Within PET-OMAD-S (machine-learned potential), In2GaTe2Se [P3m1] is found to have a ΔE_f of -0.31 eV/atom.